Q: What does rev-vdW-DF2 give for the reaction Mo((CH3)3CN)2Cl2* → Mo(CH3C(CH2)(CH3)N)((CH3)3CN)Cl2* + H* on Mo(110) precovered with 6.8 N per nm² (1.75 nm² cell) (remark: this method missed its lab check on clean surfaces' barriers; the surface itself rearranges; the layer rearranges into a higher form than its reference, and a lower one may exist)?
A: The reverse activation barrier from the separately adsorbed products is 1.36 eV and the energy of the transition state relative to the gas-phase reactant is -2.28 eV.

Q: What does RPBE//rev-vdW-DF2 give for N2H4* → 2 NH2* on NH-precovered Ru(0001) (9.8 NH/nm²) (1.02 nm² cell) (remark: the layer rearranges into a higher form than its reference, and a lower one may exist; the barrier may be too high, as the path starts above the reactants' lowest state)?
A: The reverse activation barrier from the separately adsorbed products is 1.46 eV.

Q: What does RPBE//rev-vdW-DF2 give for the reaction Rh(CO)4* → Rh(CO)3* + CO* on Rh(111) precovered with 4.0 O per nm² (1.01 nm² cell) (remark: the layer rearranges into a higher form than its reference, and a lower one may exist; the search may have missed a lower arrangement of the layer)?
A: The reverse activation barrier from the separately adsorbed products is 0.43 eV.

Task: estimate the optB88-vdW//rev-vdW-DF2 result for the reaction C2H2* → 2 CH* on Si-terminated tetragonal MoSi2(112) precovered with 7.3 Si per nm² (1.24 nm² cell) (remark: the same calculation in rev-vdW-DF2 missed its lab check on clean surfaces' barriers; the barrier may be too high, as the path starts above the reactants' lowest state; the surface itself rearranges; counts from the reactant's rearranged layer; the top may be too high, as its layer is in a higher form than the reactant's; the search may have missed a lower arrangement of the layer).
Answer: reverse activation barrier from the separately adsorbed products 1.71 eV, energy of the transition state relative to the gas-phase reactant -0.55 eV and energy of the transition state less that on the clean surface, both relative to the gas 0.61 eV